Crystal; Case; Functional; Remark; Result
gaseous AsCl(OiPr); name: chloro(isopropoxo)arsenic; ωB97M-V//ωB97X-D3(BJ); not checked against measurements; adiabatic ionization energy 7.50 eV
gaseous SbH2(OtBu); name: (tert-butoxo)dihydridoantimony; r2SCAN-D4//ωB97X-D3(BJ); "not checked against measurements; the ion is at best metastable"; adiabatic ionization energy 8.40 eV
gaseous ScCl2(NMe3); name: dichloro(trimethylamine)scandium; ωB97M-V//ωB97X-D3(BJ); not checked against measurements; adiabatic ionization energy 5.92 eV
gaseous Co(CO)2(NO)(py); name: dicarbonyl(nitrosyl)(pyridine)cobalt; B2GP-PLYP-D3(BJ)//ωB97X-D3(BJ); not checked against measurements; "adiabatic ionization energy 7.27 eV; VEA -0.07 eV; electron affinity (adiabatic, anion in loosely held pieces) 0.80 eV; VDE (anion optimizes to a loose complex of fragments) 2.14 eV"
gaseous BMe(NiPr2); name: (diisopropylamido)(methyl)boron; ωB97M-V//ωB97X-D3(BJ); not checked against measurements; adiabatic ionization energy 5.06 eV
gaseous MoCl5(OSiMe3); name: pentachloro(trimethylsiloxo)molybdenum; ωB97M-V//ωB97X-D3(BJ); "not checked against measurements; the ion is at best metastable"; adiabatic ionization energy 9.21 eV
gaseous NiPr2; name: diisopropylaminyl radical; ωB97M-V//ωB97X-D3(BJ); not checked against measurements; adiabatic ionisation potential (AIP) for forming the rearranged cation 4.59 eV
gaseous BMe(dmae); name: (2-dimethylaminoethoxo)(methyl)boron; ωB97M-V//ωB97X-D3(BJ); not checked against measurements; adiabatic ionization energy 3.59 eV
gaseous GaCl(hmds); name: (bis(trimethylsilyl)amido)chlorogallium; ωB97M-V//ωB97X-D3(BJ); not checked against measurements; adiabatic ionization energy 6.47 eV